We ran SevenNet-l3i5 (machine-learned potential) on Ni3PtSiSn [P3m1] and found that its formation energy per atom is -0.34 eV per atom.
When Fe3In2Mo3 [R-3m] is calculated with GGA-PBEsol, the formation energy per atom is 0.31 eV per atom.